Computed values

α-cristobalite SiO2(101) slab with single (Q3) silanols at a coverage of 4.9 nm⁻², C atom (in a molecule with no bond to the surface; bonded to 3 H and C) of intact adsorbed MeCHO, coverage 0.61 per nm² / r2SCAN ΔSCF on r2SCAN+rVV10 geometries (remark: not checked against measurements; at best metastable, as a reacted form is lower) / core-level C 1s binding-energy shift (relative to C bonded to 3 H and C in gaseous MeCHO) -0.03 eV / initial-state part of the C 1s shift (relative to C bonded to 3 H and C in gaseous MeCHO) 0.74 eV / final-state (screening) part of the C 1s shift (relative to C bonded to 3 H and C in gaseous MeCHO) -0.77 eV